Calculated properties

Crystal; Symmetry; Functional; Result
orthorhombic Y4InGa3; Pmm2, No. 25; DFT (r2SCAN); theoretical band gap 0.00 eV
monoclinic Ba2CaYSe4; P2/m, No. 10; r²SCAN+rVV10; "shear modulus 32.0 GPa; Young's modulus 80.0 GPa; Poisson ratio 0.25; density 5.07 g/cm³; hydrostatic bulk modulus 53.6 GPa; universal anisotropy index 1.2"